Simulation summary

Task: estimate the LAK on r2SCAN geometries result for an O atom (bonded to 2 In and 1 Zn; 3.63 Å from the defect) at interstitial H (charge +1; as a hydroxyl; nearest metals In at 2.6 Å, Zn at 2.7 Å, Zn at 2.7 Å, Zn at 2.7 Å and Ga at 3.3 Å) in amorphous InGaZnO4 with a low mass density of 5.24 g cm⁻³ (remark: such values missed their lab check; a learned potential made the glass).
Answer: NQCC C_Q for ¹⁷O 4.89 MHz